First-principles data

Q: What does r2SCAN+D3(BJ) give for monoclinic V2Se5 (space group P2_1/m)?
A: The mean first-shell distance at the Se site is 2.423 Å.

Q: What does r2SCAN meta-GGA give for monoclinic Sr2ThLi2Se5 (space group C2/m)?
A: The mean first-shell distance at the Se site is 2.996 Å.